formula  symmetry  system  theory  remark  result
trigonal Nb2N  No. 162  Mg_Nb center  optB86b-vdW on r2SCAN geometries  not checked against measurements  defect formation energy of dissolved Mg, chemical potentials fixed by bulk Mg and bulk Nb 1.21 eV
cubic ZrC  No. 225  Na_i center  RPBE on r2SCAN geometries  not checked against measurements  heat of solution of Na from bulk sodium 7.52 eV
interstitially incorporated Ru in amorphous Y2O3  -  q = +2, midgap Fermi level, mean over the most stable site in each supercell  DD-PBE0 on r2SCAN geometries  not checked against measurements; a learned potential made the glass; the glass settled further in some cells  dissolution energy with respect to a free Ru atom -3.90 eV
interstitially incorporated Zn in amorphous ZrB2  -  inserted into the largest voids, then relaxed, average over sites  r2SCAN meta-GGA  not checked against measurements; a learned potential made the glass  insertion energy relative to bulk Zn 0.62 eV
cubic TiN  No. 225  In_i center  PBEsol on r2SCAN geometries  not checked against measurements; it pushes an atom of Ti off its site  heat of solution of In from bulk indium 14.58 eV
hexagonal TaSi2  No. 180  P bound to the Si vacancy, P adjacent to 5 Ta and 7 Si, including the cost of creating the Si vacancy, relative to gas-phase P2 and pure silicon  r2SCAN meta-GGA  not checked against measurements  energy of solution ΔE_sol (ZPE not included) -0.91 eV; ZPE-corrected solution energy -0.88 eV
orthorhombic Ni2Si  No. 62  La_Si center, rich limits from the elemental reference phases or the onset of spontaneous vacancy formation, neglecting secondary compound phases  optB86b-vdW on r2SCAN geometries  not checked against measurements  heat of solution of bulk lanthanum at the Ni-rich limit 1.52 eV; heat of solution of bulk lanthanum at the Si-rich limit 3.13 eV
borosilicate glass (4 B : 15 Si) with a single La interstitial  -  q = +2, midgap Fermi level, mean over the most stable site in each supercell  PBEsol on r2SCAN geometries  not checked against measurements; the glass is a bond-switching model  insertion energy relative to bulk La 0.25 eV; dissolution energy with respect to a free La atom -4.49 eV
interstitially incorporated K in amorphous Sc2O3  -  q = +1, midgap Fermi level, mean over the most stable site in each supercell  r2SCAN meta-GGA  not checked against measurements; a learned potential made the glass  insertion energy relative to bulk K -0.72 eV; dissolution energy with respect to a free K atom -1.57 eV
hexagonal AlV2C  No. 194  O bound to the C vacancy, O coordinated by 6 V, vacancy formation energy included, O referenced to O2 gas and removed C to elemental C  r2SCAN meta-GGA  not checked against measurements  energy of solution ΔE_sol (ZPE not included) -1.95 eV; ZPE-corrected solution energy -1.92 eV
one Sn interstitial in phosphorus-doped silica glass with one P per eight Si  -  q = +2, midgap Fermi level, mean over the most stable site in each supercell  DD-PBE0 on r2SCAN geometries  not checked against measurements; the glass is a bond-switching model  dissolution energy with respect to a free Sn atom -1.85 eV
Ti2N  P42/mnm  Fe on Ti's site  RPBE on r2SCAN geometries  not checked against measurements  defect formation energy of dissolved Fe, chemical potentials fixed by bulk Fe and bulk Ti 2.09 eV
TiSi  Pnma  Mn on Ti's site, rich limits set by the pure elements or spontaneous vacancies, ignoring other compounds  PBEsol on r2SCAN geometries  not checked against measurements  heat of solution of bulk manganese at the Ti-rich limit 1.87 eV; heat of solution of bulk manganese at the Si-rich limit 0.16 eV
tetragonal Al3Ti  No. 139  Br_i center, ground-state configuration, Br kicks out Al and occupies its site, 6 Al + 3 Ti neighbours, host Al off lattice sites, μ_Br from Br2(g)  PBEsol on rescaled r2SCAN geometries  not checked against measurements  energy of solution ΔE_sol (ZPE not included) 4.25 eV; heat of solution with the ZPE correction calculated in r2SCAN 4.26 eV
interstitially incorporated Nb in amorphous Si3N4  -  q = +2, midgap Fermi level, mean over the most stable site in each supercell  HSE06 on r2SCAN geometries  not checked against measurements; a learned potential made the glass; the guest binds to a flaw of the glass in some cells  dissolution energy with respect to a free Nb atom -4.84 eV
trigonal V2N  No. 162  Mo_i center  optB86b-vdW on r2SCAN geometries  not checked against measurements  heat of solution of Mo from bulk molybdenum 6.12 eV